crystal & symmetry & system & method & remark & result \\
\hline
La6Al2SiS14 & P3 & - & r2SCAN & - & average LO phonon energy 34 meV \\
CuGaRhO$_4$ & No. 91 & - & r2SCAN & may be too low, without LO-TO splitting & maximum phonon frequency 624 1/cm \\
SrLa$_2$ZrO$_6$ & No. 146 & 600 K & r2SCAN & - & lattice thermal conductivity 2.5 W/m·K; lattice thermal conductivity κ$_l$ in the absence of isotopic disorder 2.5 W/m·K; κ$_L$ at 100 nm grain size 1.9 W/m·K; phononic thermal diffusivity 1.0 mm²/s; C$_V$ per unit volume 2.47 MJ/(m³ K); heat-capacity-weighted mean anharmonic linewidth relative to frequency (%) 6.4 \\
UGeO$_4$ & No. 88 & - & r2SCAN+U & - & maximum phonon frequency 793 1/cm; maximum longitudinal phonon frequency at the Gamma point 791 1/cm; phonon band centre 363 1/cm; first-moment Debye temperature 696 K; largest gap in the phonon spectrum 88 1/cm; zero-point energy (ZPE) 67.5 meV atom⁻¹ \\